Computed values

Compound, Case, Functional, ΔE_pot(t = 6.11 fs) [eV], ΔE_pot(t = 13.46 fs) [eV], ΔE_pot(t = 21.12 fs) [eV], ΔE_pot(t = 32.84 fs) [eV], ΔE_pot(t = 47.78 fs) [eV], ΔE_pot(t = 65.56 fs) [eV]
"fluorinated α-Al2O3(0001), with 15.3 bridging F per nm², then modified (O replaced by 2 F: 0.7 per nm²)", "recoil ejection of F from the surface, kick along the outward normal to the F atom, which has 1 F-Al bond to the surface and is outermost, 1.37 nm² cell at 0 K, one trajectory after a recoil of 8.38 eV", r²SCAN molecular dynamics, 1.95, 4.03, 5.27, 6.30, 6.98, 7.30